First-principles data

In the lab, TiO2 (rutile, P42/mnm) shows a mean surface energy of 2.2 J/m² (anhydrous surface). A (100) slab of TiO2-II (thickness t = 9.0 Å) was studied in PBE, where its surface energy σ equals 1.13 J/m2.
Within PBEsol+D3, PbSiCS [R3m, #160] is found to have an elastic stiffness coefficient c11 of 86.31 GPa, an elastic stiffness coefficient c12 of 39.14 GPa, an elastic stiffness coefficient c13 of 8.01 GPa, an elastic stiffness coefficient c33 of 34.00 GPa and an elastic stiffness coefficient c44 of -7.80 GPa.
A (100) slab of C54 TiSi2 (thickness t = 4.8 Å) was studied in PW91, where its density of states N(E) averaged over approximately EF ± 0.2 eV equals 0.622 states/eV per atom.
Within HSE06, a (11-20) slab of ZnHgSeTe [R3m, #160] (thickness t = 8.6 Å) is found to have an electron affinity χ of 3.90 eV.